DFT results

We ran r2SCAN+rVV10 with HSE06 band edges on P-1 HfZrO4(001) [baddeleyite (001)] on P42/mnm RuIn3(100) and found that its VBO (HfZrO$_4$ relative to RuIn$_3$) is -4.08 eV and its CBO (HfZrO$_4$ relative to RuIn$_3$) is 0.730 eV. We ran r2SCAN+rVV10 with HSE06 band edges on Fm-3m CaS(100) on Pm-3m KMgF3(100) and found that its VBO (CaS relative to KMgF$_3$) is 4.42 eV and its CBO (CaS relative to KMgF$_3$) is -1.98 eV. When lead zirconate (001) [Pbam] on zinc aluminum telluride (001) [I-4], lattice match 2 is calculated with r2SCAN+rVV10 with HSE06 band edges, the VBO (PbZrO$_3$ relative to ZnAl$_2$Te$_4$) is -2.24 eV and the CBO (PbZrO$_3$ relative to ZnAl$_2$Te$_4$) is -0.906 eV. We ran r2SCAN+rVV10 with HSE06 band edges on hafnium silicate (101) [I4$_1$/amd] on Ga$_2$AsP(112) [P-4m2] [zincblende (110)] and found that its VBO (HfSiO$_4$ relative to Ga$_2$AsP) is -2.42 eV and its CBO (HfSiO$_4$ relative to Ga$_2$AsP) is 3.11 eV. When Fm-3m CaS(100) on P4/nmm AgLaOS(102) is calculated with r2SCAN+rVV10 with HSE06 band edges, the VBO (CaS relative to AgLaOS) is -0.657 eV and the CBO (CaS relative to AgLaOS) is 0.345 eV. When CaZn$_2$As$_2$(10-11) [P-3m1] on Ba$_2$Bi$_2$O$_5$(100) [P2$_1$/c] is calculated with r2SCAN+rVV10 with HSE06 band edges, the VBO (CaZn$_2$As$_2$ relative to Ba$_2$Bi$_2$O$_5$) is 2.08 eV and the CBO (CaZn$_2$As$_2$ relative to Ba$_2$Bi$_2$O$_5$) is 0.565 eV. We ran r2SCAN+rVV10 with HSE06 band edges on Cmcm NaAlF4(010) on Fd-3m Ge(111) and found that its VBO (NaAlF$_4$ relative to Ge) is -4.60 eV and its CBO (NaAlF$_4$ relative to Ge) is 4.02 eV. When MgBe$_2$N$_2$(0001) [P-3m1] on hafnium oxide (001) [P4$_2$/nmc] is calculated with r2SCAN+rVV10 with HSE06 band edges, the VBO (MgBe$_2$N$_2$ relative to HfO$_2$) is 3.05 eV and the CBO (MgBe$_2$N$_2$ relative to HfO$_2$) is 2.17 eV.